Computed values

crystal & case & method & ⟨d(C–N)⟩ over 3 N neighbors of the defect C [Å] \\
\hline
β-N$_{4}$Si$_{3}$ & (C$_{\mathrm{Si}}$ + V$_{\mathrm{N}}$) complex, q = +1, point group Cs & HSE06 at r2SCAN's lattice & 1.389 \\